When the Si monovacancy on the Si termination of MnP-type RhSi(011) (ideal bulk truncation, energetically most favorable termination) is calculated with r2SCAN (remark: not checked against measurements), the effective formation energy (against the bulk, stoichiometric crystal at 300 °C) is 1.32 eV. We ran LAK on r2SCAN geometries on an O atom (bonded to 1 In and 2 Ga; 2.93 Å from the defect) at interstitial H (charge -1; as H on metal; nearest metals Zn at 1.7 Å, Zn at 1.9 Å, In at 2.2 Å, Ga at 2.7 Å and Ga at 3.1 Å) in amorphous InGaZnO4 (cooled at 3 K/ps) (remark: such values missed their lab check; a learned potential made the glass; usually not the lowest form at this charge; includes a lasting rearrangement of the glass) and found that its quadrupole coupling C_Q of ¹⁷O is 5.32 MHz. We ran harmonic transition-state theory on rev-vdW-DF2 on the reaction CH2CH* → CH2* + CH* on Co/Si-terminated CoSi(100) (remark: this method missed its lab check on barriers) and found that its log10 of the forward rate constant in s⁻¹ (200 °C) is -3.3, its log10 of the forward rate constant in s⁻¹ (300 °C) is -0.4, its log10 of the forward rate constant in s⁻¹ (400 °C) is 1.6 and its log10 of the backward rate constant in s⁻¹ (300 °C, per site at unit coverages) is 5.0. When free-standing 2H-MoTe2 monolayer with Y at the Te site is calculated with rev-vdW-DF2 (remark: such values missed their lab check), the transition level above valence band (+1/0) is 0.12 eV, the transition level below conduction band (+1/0) is 0.98 eV, the transition level relative to the vacuum level (+1/0) is -4.96 eV, the transition level above valence band (0/-1) is 0.87 eV, the transition level below conduction band (0/-1) is 0.24 eV and the transition level relative to the vacuum level (0/-1) is -4.21 eV. When a Si atom (in a molecule with no bond to the surface; bonded to 3 O and C) of intact adsorbed (3-aminopropyl)triethoxysilane on amorphous SiO2 with 4.1 OH per nm² (coverage 0.69 per nm²) is calculated with r2SCAN ΔSCF on r2SCAN+rVV10 geometries (remark: not checked against measurements; one small patch, and a learned potential made the glass; the surface is metastable, as it has a lower form), the core-level Si 2p3/2 binding-energy shift (relative to Si bonded to 3 O and C in gaseous APTES) is 0.77 eV, the initial-state part of the Si 2p3/2 shift (relative to Si bonded to 3 O and C in gaseous APTES) is 1.33 eV and the final-state (screening) part of the Si 2p3/2 shift (relative to Si bonded to 3 O and C in gaseous APTES) is -0.56 eV. When NMe2Pr adsorbed on bare Cu(111) (molecular adsorption, coverage 1.14 nm⁻²) is calculated with r2SCAN+rVV10, the deformation energy of the surface is 0.13 eV, the deformation energy of the adsorbate is 0.10 eV, the interaction energy of the deformed adsorbate and surface is -1.37 eV and the nonlocal dispersion term of the adsorption energy is -0.56 eV. When a pair made of a missing As atom and a N dopant on an As site in cubic GaAs (charge -1, C1 symmetry, local vibrational mode: the 2nd highest of 3) is calculated with r2SCAN, the isotope shift of the harmonic wavenumber (¹⁵N in place of ¹⁴N at the defect's N) is -14.6 cm-1. We ran transition-state theory on rev-vdW-DF2//r2SCAN+rVV10 on the reaction O-H* + HfCl4 → O-HfCl3* + HCl (first ligand exchange) on GaN(0001), with OH on three in four of the top Ga atoms and H2O on the rest (cell cross-section 1.05 nm² parallel to the surface) (remark: r2SCAN+rVV10 missed its lab check on barriers; other bonds change too; the polar slab has an unscreened field) and found that its log10 of the rate constant of crossing the barrier in s⁻¹ (from the adsorbed state, 100 °C) is 0.1, its log10 of the rate constant of crossing the barrier in s⁻¹ (from the adsorbed state, 200 °C) is 2.7, its log10 of the rate constant of crossing the barrier in s⁻¹ (from the adsorbed state, 300 °C) is 4.4 and its log10 of the rate constant of crossing the barrier in s⁻¹ (from the adsorbed state, 400 °C) is 5.6. When the dissociation of adsorbed CHNH2 into adsorbed CNH2 and H on Mo(321) is calculated with rev-vdW-DF2, the C-H distance in the transition state (breaking bond) is 1.38 Å, the magnitude of the transition state's imaginary frequency (rigid slab) is 464 cm-1, the net Bader charge on the adsorbate in the transition state is -0.91 e and the zero-point correction to the forward barrier is -0.15 eV. When TiCl4 adsorbed on a full inhibitor layer of bis(dimethylamino)dimethylsilane (bound by SiMe2(NMe2)2 → SiC4H12N* + C2H6N*; 1.1 per nm²), less one molecule per cell, on clean TiN(100) surface (cell footprint 1.78 nm²) is calculated with rev-vdW-DF2//r2SCAN+rVV10 (remark: not checked against measurements; its electronic state is in doubt), the molecular adsorption energy (negative if bound) is -3.97 eV. We ran ωB97M-V without VV10//ωB97X-D3(BJ) on gaseous TiCl3(OAc) (name: (acetato)trichlorotitanium) and found that its dipole moment is 4.20 D. We ran r2SCAN+rVV10 on the reaction SiHCl3(g) → SiCl3* + H* (dissociative adsorption) at two neighbouring top atoms (bare Si and bare Si) on 4H-SiC(0001), otherwise H-terminated (cell cross-section 0.98 nm² parallel to the surface) (remark: its electronic state is in doubt) and found that its zero-point correction to the activation barrier (from the adsorbed state) is -0.07 eV, its zero-point correction to the transition-state energy (relative to the separated reactants) is -0.07 eV, its zero-point correction to the adsorption energy before reaction is 0.00 eV and its zero-point correction to the reaction energy (from the separated reactants to the product) is 0.04 eV.